Computed values

At the transition-state theory on optB88-vdW//r2SCAN+rVV10 level, the reaction [C2H3O2]* + MoO2(acac)2 → acac* + [C2H3O2]MoO2(acac) (MoO2(acac)2 = bis(acetylacetonato)dioxomolybdenum) at a full inhibitor layer of acetic acid (bound by AcOH + NH2* → C2H3O2* + NH3; 4.3 per nm²), less one molecule per cell, on a-Si3N4 with 4.3 NH2/nm² and 4.3 NH/nm² (1.16 nm² cell, gas at 10 Pa) (remark: not checked against measurements; a higher saddle may lie on the way; a structure isn't fully relaxed; crowded by its periodic images; from a constrained structure, not a true saddle; its edge-sharing tetrahedra may be unusually reactive; one patch of a glass that a learned potential made; the slab has a lower form; with estimated vibrations) shows a log10 of the net rate per site in s⁻¹ at 150 °C, ignoring competing reactions of -29.4, a log10 of the net rate per site in s⁻¹ at 250 °C, ignoring competing reactions of -24.2 and a log10 of the net rate per site in s⁻¹ at 350 °C, ignoring competing reactions of -21.0.